Calculated properties

Within PET-OMat-S (machine-learned potential), CuSbTe2 (space group R-3m) is found to have a formation energy per atom of 0.0 eV per atom.

In the lab, NTi (Fm-3m) shows a formation enthalpy of -337.6 kJ/mol (osbornite, 298 K). delta-NTi was studied in revPBE, where its formation energy per atom equals -1.8 eV per atom.

SnGeSi2O8 (space group P3m1) was studied in r²SCAN, where its formation energy per atom equals -2.2 eV per atom.

Within GGA-PBEsol, Hf2ZrS6 (space group Immm) is found to have a formation energy per atom of -1.3 eV per atom.